Computed values

| Compound | System | Method | Remark | C_Q(¹¹⁵In) [MHz] |
|---|---|---|---|---|
| In-Ga-O in the amorphous phase (In:Ga at. ratio 3:1) | In atom (bonded to 6 O; to 5 O without the defect; 3.78 Å from the defect) at an O vacancy holding two H (charge +2; as one H on metal and a hydroxyl; the missing O was bonded to 3 In and 1 Ga; nearest metals Ga at 2.0 Å, In at 2.1 Å, In at 2.2 Å, In at 2.4 Å and In at 3.6 Å) | LAK on r²SCAN geometries | such values missed their lab check, which had only other elements; a learned potential made the glass; the sign means little, as η is near 1 | -133 |
| amorphous In-Zn oxide (In:Zn = 2:1) | In atom (bonded to 5 O; 3.37 Å from the defect) at an O vacancy holding one H (charge -1; as H on metal; the missing O was bonded to 3 In; nearest metals In at 1.7 Å, In at 1.9 Å, In at 2.2 Å, In at 3.3 Å and In at 3.7 Å) | HSE06 on r²SCAN geometries | such values missed their lab check, which had only other elements; a learned potential made the glass; it may ionize in a larger cell; metals trap two of the electrons, and in HSE06 such forms are almost never as stable as charge +1; the sign means little, as η is near 1 | -229 |